First-principles data

Crystal	Symmetry	Theory	Result
orthorhombic NaPdPtO₄	Imma	r2SCAN	distance to the next valence band of its spin 0.00 eV
monoclinic Co₃Cr(PO₄)₄	Pm	r2SCAN+U shifted to the HSE06 gap	refractive index at long wavelengths 1.98; electronic permittivity 3.91; refractive index at 589 nm 2.13; birefringence at long wavelengths 0.274; birefringence at 589 nm 0.402; onset of direct absorption at 1 per μm 2.47 eV